Computed values

The (100) facet of CeCo₂Ge₂ (#139) (slab thickness = 4.0 Å) was studied in PBEsol+SOC, where its largest spin moment on one atom equals 0.000 μB.
The (112̄0) facet of LiCrSe₂ (#164) (slab thickness = 10.9 Å) was studied in HISS, where its largest spin moment on one atom equals 3.216 μB.